Calculated properties

Calculations on Cr(In) in bixbyite indium sesquioxide [Ia-3, No. 206] (neutral defect with 3 unpaired electrons at the In(C2) site) with DFT (r2SCAN) yield an off-center displacement of Cr of 0.03 Å.
With RPBE at r²SCAN's lattice, we obtain for a B(Al)-Ca(Al) pair in aluminium nitride (charge state +1, C1 symmetry) a minimum B-N bond distance at the defect site of 1.452 Å.